First-principles data

Task: estimate the PBEsol result for a (11-20)-oriented ordered SnS0.5Se0.5 surface (R-3m, rhombohedral) (d_slab = 4.1 Å).
Answer: mean distance to the nearest neighbour 2.650 Å, distance between the film's outermost nuclei 2.084 Å and shortest distance between two atoms 2.617 Å

Task: estimate the PBE result for a (100)-oriented MnVO4 surface (Cmmm, orthorhombic) (d_slab = 6.4 Å).
Answer: mean distance to the nearest neighbour 1.822 Å, distance between the film's outermost nuclei 5.918 Å and shortest distance between two atoms 1.734 Å